DFT results

When La_Hf–Ta_Hf in ordered Hf₀.₅Zr₀.₅O₂ (Pc, no. 7) (polar orthorhombic phase, Hf and Zr in alternate (001) planes, charge +1, spin 1/2, about C1 symmetry, nucleus: Zr with 7 O at 2.03 to 2.29 Å, 4.03 Å from the atom with the most spin) is calculated with r²SCAN on HSE06 geometries (remark: a lower, rearranged state exists), the quadrupole coupling eQVzz/h of ⁹¹Zr is 23.5 MHz and the net spin on the atom (in its Voronoi cell) is 0.007 electrons.
When Sc_Zr–Hᵢ in monoclinic O₂Zr (charge -1, spin 1/2, about C1 symmetry, nucleus: Zr with 7 O at 2.04 to 2.29 Å, 3.39 Å from the atom with the most spin) is calculated with r²SCAN on HSE06 geometries (remark: not checked against measurements; this charge is never the stable one), the quadrupole coupling eQVzz/h of ⁹¹Zr is -20.8 MHz.